Computed values

crystal & symmetry & case & functional & result \\
\hline
Ge$_{8}$S$_{3}$SeTe$_{4}$ & P1, no. 1 & neutral F interstitial (F$_{i}$), 32-atom host supercell & DFT (LDA) & theoretical largest gap near E$_{F}$ 0.504 eV; theoretical HOMO-LUMO gap 0.000 eV \\
Fe$_{3}$Pt$_{2}$Ni$_{5}$ & P2/m, no. 10 & - & PBEsol+DMFT & maximum dynamically screened moment of a d shell in the paramagnetic state 2.446 μ_B; largest instantaneous d-shell magnetic moment 2.708 μ_B \\